tetragonal TiWRuAg (space group No. 99) was studied in DFT-PBE, where its volume equals 16.2 Å^3/atom.
Ta6C2N (space group P312) (+1.5% biaxial strain in the (0001) plane) was studied in DFT-PBE, where its volume equals 14.0 Å^3/atom.